Calculated properties

Formula  Space group  Case  Method  Remark  Result
HfPd5Cu2  C2/m  neutral Pd vacancy (next to 4 Cu, 2 Hf and 6 Pd), 32-atom cell, from the pure elements  DFT-PBEsol  -  formation energy 2.04 eV
AlInSb₂  No. 115  neutral In vacancy (VIn), periodic cell with 32 atoms  SOGGA11  doubtful  net spin moment of the cell 0.000 μB; largest spin moment on one atom 0.000 μB
InTi₃S₆  No. 164  neutral S vacancy (VS) (site 2 of 3), periodic cell with 30 atoms  r²SCAN+rVV10  -  mean outward shift of the defect site's first shell of neighbours 0.300 Å; largest shift of a host atom 0.323 Å
GaKH₂  No. 63  (001)-oriented surface, t_film = 9.0 Å  HISS  doubtful: it includes the strain energy of another functional's geometry  surface energy 0.60 J/m²
AlIn₃As₄  No. 8  substitutional Ti on the Al site (TiAl) (site 2 of 2), 1 out of 6  BEEF-vdW  doubtful: the moment doesn't fit the electron count, so bands are partly filled on this k-mesh  net spin moment of the cell 0.779 μB; largest spin moment on one atom 0.705 μB
Zn₃MgSe₃Te  No. 160  (11-20)-oriented surface, t_film = 6.2 Å  HISS+SOC  -  calculated smallest direct gap 3.125 eV
Pd7AuIn4  Cm  far pair  DFT-r2SCAN  doubtful: the reference from which the result counts may be unsound  interaction energy of the pair (negative for attraction) 0.098 eV
Ir₃CoFe₂Ti₆  No. 107  -  DFT-PBEsol  -  volume 13.6 Å³ per atom
Sn₂WTa₅  No. 115  -  DFT-HSE06  doubtful: it includes the strain energy of another functional's geometry  formation energy -0.10 eV per atom
PdMg₂Sr  No. 63  neutral Sr vacancy (VSr), 32-atom host supercell, chemical potentials taken from the elemental phases  DFT-PBEsol  -  formation energy 2.20 eV
CoTi₄  No. 87  -  MEAM (force field)  doubtful: it relaxed to a cell whose proportions differ from the given one's by over 8%  bulk modulus 125 GPa
Sn₂ZrSSe₅  No. 8  two-dimensional crystal, 2-layer stack  mBEEF  -  calculated band gap 0.79 eV
PtRb₂C₆N₆  No. 162  -  DFT-HSE06  -  calculated band gap 7.29 eV
langasite-type Ca₃Al₃Si₂TaO₁₄  -  neutral O vacancy (VO) (next to 1 Al and 1 Si), 46-atom host supercell, chemical potentials taken from the elemental phases  r²SCAN+rVV10  -  formation energy 6.28 eV
Tl₂PdF₆  No. 225  (110)-oriented surface, t_film = 9.0 Å  r²SCAN+SOC  doubtful: it includes the strain energy of another functional's geometry  surface energy 0.14 J/m²
Ni₂LiSi  No. 225  (110)-oriented surface, t_film = 5.8 Å  DFT-r2SCAN  -  work function 4.00 eV
nickel germanide  No. 129  (001)-oriented surface, t_film = 4.8 Å  DFT-HSE06  doubtful: the k-mesh, or the interpolation on it, may be too coarse  work function 4.63 eV
Ga₂In₅As₇  No. 1  -  DFT-HSE06  -  calculated widest gap near the Fermi level 0.540 eV; calculated gap between filled and empty levels 0.540 eV
GaSr₂SbP  No. 11  (100)-oriented surface, t_film = 7.0 Å  r²SCAN+SOC  doubtful: it includes the strain energy of another functional's geometry  surface energy 0.35 J/m²
Pt₄TiS₃Se₇  No. 156  neutral Se antisite on the Pt site (SePt) (site 1 of 4), periodic cell with 45 atoms  DFT-r2SCAN  doubtful: the average over energy may be far from the value at the Fermi level itself, and can even change the other way  density of states within about 0.4 eV of the Fermi level 0.202 states/eV per atom
Zr₂HfCo₆Si₆  No. 139  substitutional Bi on the Si site (BiSi) (site 1 of 3), 16.7% Bi doping  DFT-r2SCAN  -  density of states within about 0.4 eV of the Fermi level 0.602 states/eV per atom
ScRbSe₂O₆  No. 186  substitutional Cl on the O site (ClO) (4-fold site), 1 out of 24  SevenNet-l3i5+D3(BJ) (machine-learned potential)  -  substitution energy 1.37 eV
Al₂Tl₂Li₄SeS₇  No. 1  -  SevenNet-0 (machine-learned potential)  -  formation energy -0.94 eV per atom
SrGeTeO₆  No. 149  -  HSE12s  -  calculated smallest direct gap 5.780 eV